## HfAu6In (C2/m, No. 12), V_{Au}^0 defect (next to 8 Au, 1 Hf and 3 In), 32-atom supercell, referenced to the pure elements
DFT (r2SCAN) results
energy of formation: 0.25 eV

## Y2CSe (P63/mmc, No. 194), Sb_{Se} defect, site fraction 1/8
hybrid DFT (HSE06) results
substitution energy: 3.36 eV

## TiTaMo2(110) (P4mm, No. 99), 8.9 Å thin film
HISS results
electron work function: 4.73 eV

## CoNi2Cu5 (R3m), (11-20) surface, 3.7 Å film
DFT (r2SCAN) results
⟨dNN⟩: 2.380 angstrom
separation of the film's two opposite outermost atomic planes: 2.428 angstrom
minimum interatomic distance: 2.167 angstrom

## Rh5Sn (Cmmm, No. 65), V_{Rh}^0 defect (site 1 of 3), Rh-rich case, periodic cell with 36 atoms
DFT-PBEsol results
energy of formation: 1.12 eV

## Tl3VSe4 (I-43m, No. 217)
DFT (r2SCAN) results
calculated largest energy gap near the Fermi level: 1.816 eV
calculated HOMO-LUMO gap: 1.816 eV

## Rh2Pd13 (P-1), (100) surface, 9.0 Å film
DFT (r2SCAN) results
remark: doubtful
maximum site-projected spin moment: 1.480 Bohr magnetons

## Sc2PtPd (Fm-3m, No. 225), Pd_{Sc}^0 defect, supercell of 32 atoms
DFT (r2SCAN) results
average displacement of first-nearest-neighbor atoms away from the defect site: 0.128 angstrom
largest host-atom relaxation distance: 0.180 angstrom